Calculated properties

Crystal & System & Method & Remark & ¹H isotropic hyperfine parameter a [MHz] & ¹H hyperfine coupling tensor principal component (smallest in magnitude) [MHz] & Middle eigenvalue of the ¹H hyperfine matrix (ordered by magnitude) [MHz] & Principal value of A(¹H) with the largest magnitude [MHz] \\
\hline
amorphous InGaZnO$_{4}$ generated with a cooling rate of 3 K/ps & H atom (neighbours Zn at 1.65 Å (which has 3 O), Zn at 1.95 Å (5 O); nearest O at 2.69 and 2.78 Å) at an O vacancy holding one H (charge 0; as H on metal; the missing O was bonded to 1 In, 1 Ga and 1 Zn; nearest metals Ga at 2.0 Å, In at 2.0 Å, Zn at 2.1 Å, Zn at 2.8 Å and Ga at 3.0 Å) & r2SCAN meta-GGA & not checked against measurements; a learned potential made the glass; it may ionize in a larger cell; this form is never the stable one in HSE06 & 150 & 147 & 148 & 155 \\